Simulation summary

compound, space group, case, observed, functional, remark, result
cubic perovskite lead titanate, -, -, PbTiO3 (P4mm): density 7.72 g/cm³ (ceramic), HSE06, -, theoretical minimum vertical gap between the valence and conduction bands 2.73 eV; ρ 8.34 g/cm³; formation energy ΔEcp relative to the most competing phases 46 meV atom⁻¹
Ti4Ge3Si, P21/m, -, -, r²SCAN, -, shear modulus 85 GPa; modulus of elasticity in tension 212 GPa
SmZn2Ga2 (001), I4/mmm, -, -, r²SCAN, -, "r2SCAN E_ads(CH4, molecular) -0.26 eV"
Mg7PdMo16O32, I-42m, -, -, r2SCAN+U, -, theoretical electronic band gap 0.71 eV
Ag3AuIn, Pnma, -, -, r²SCAN, -, formation energy per atom -0.07 eV atom⁻¹
Sr11CaLu24O48, Imm2, -, -, r²SCAN, -, volume 14.0 Å³/atom
kagome Fe3Sn2 (02-21), R-3m, -, -, r²SCAN, perhaps lowered by a distortion, surface energy 1.15 J/m^2
lanthanum disilicide (LaSi2), P6/mmm, (11-22)-oriented surface, -, r²SCAN, -, work function 3.55 eV
zirconium monogermanide (ZrGe), Pnma, (001)-oriented surface, -, r²SCAN, "on (001), next to Zr", H2 dissociation barrier starting from the gas-phase molecule at the r2SCAN level 0.297 eV; dissociation barrier of adsorbed H2 (r2SCAN) 0.65 eV; transition-state (TS) energy for H2 splitting at the r2SCAN level 0.30 eV; DFT-r2SCAN energy of side-by-side H2 dissociation products 0.19 eV
LiSc2O3, C2/m, -, -, r²SCAN, -, total magnetic moment per atom 0.00 Bohr magnetons per atom
Co5Ru11, P4/mmm, -, -, r²SCAN, -, shear modulus 165 GPa; modulus of elasticity in tension 413 GPa
Sc4SbS2, Cmcm, -, -, r²SCAN, -, total magnetic moment per atom 0.00 Bohr magnetons per atom